DFT results

formula; symmetry; case; functional; remark; result
ordered InP0.625Sb0.375; Pm; -; HSE06; -; calculated E_LUMO − E_HOMO 0.054 eV
LuZnSn2; P4/nmm; (100) surface, 4.3 Å film; r2SCAN; -; WF 4.1 eV
Pb2CdS3; Immm; (001) surface, 6.1 Å film; HSE06; -; E_vac − E_VBM 4.6 eV
Ti2PdSi2; C2/m; -; r²SCAN+SOC; -; N(E) within ~0.4 eV of E_F 0.575 states/eV per atom
tetragonal barium peroxide; I4/mmm; titanium at the barium position (TiBa), 1 in 8; LDA+U; -; "calculated largest E_g near the Fermi energy 2.076 eV; calculated E_LUMO − E_HOMO 2.076 eV"
Pd; Fm-3m; W substituting for Pd, 1 in 27; MACE-MPA-0 (machine-learned potential); -; substitution energy E_sub -1.1 eV
Ni3Al2; Fdd2; (100) surface plane, 6.3 Å film; HSE06; doubtful: it includes the strain energy of another functional's geometry; surface formation energy 2.0 J/m²
Au2Ag2SnBi; I4mm; (100) surface plane, 4.1 Å film; PBEsol; doubtful; N(E) within ~0.2 eV of E_F 0.393 states/eV per atom